Within r2SCAN, Hf2Zr3In in P4/mmm is found to have a phonon-limited in-plane resistivity ρ$_{ab}$ at 300 K of 50.94 μΩ-cm, a c-axis resistivity due to electron-phonon scattering at 300 K of 79.18 μΩ-cm, an electron-phonon mass enhancement parameter λ of 0.858 and an average distance an electron travels between collisions at 300 K of 2.499 nm.